Simulation summary

We ran HSE06 on Zn3CdMg2O6 (R3, no. 146) and found that its computed E_g is 2.9 eV.

We ran PBEsol on MgCa2P2O8 (R-3m, no. 166) and found that its enthalpy of formation is -2.8 eV atom⁻¹.

When NbSiC2 (R3m, no. 160) is calculated with PBE, the mean density of states in a window of roughly ±0.4 eV centred on E_F is 0.411 states/eV per atom.

When Cd substituting for Na in NaAu2 (Fd-3m) (1 in 8) is calculated with optB86b-vdW (remark: doubtful: it includes the strain energy of another functional's geometry), the energy of substitution is 0.6 eV.